When the aqueous cleavage of the Si-O bond of SiF3-OSiH3 (a cluster model of SiO2) by water (helped by NH4⁺) (associative pathway, 3 additional explicit waters, etchant concentration 1 mol/L) is calculated with LC-ωPBE-D3(BJ)/SMD//B3LYP-D4 (remark: this method missed its lab check; the change with temperature is unreliable), the log10 of the per-bond transition state theory rate in s⁻¹ at 80 °C in 1 M etchant is 4.3.